In2GaAl2N5 (Imm2, #44) by GW (G₀W₀@PBEsol) → theoretical direct gap E_g,dir 2.022 eV
M'-type yttrium tantalate, ε_biax = +2% in the (100) plane by HSE06+BSE → exciton binding energy (lowest direct state) 1.080 eV, real part of the complex refractive index at 589 nm with excitonic effects 2.177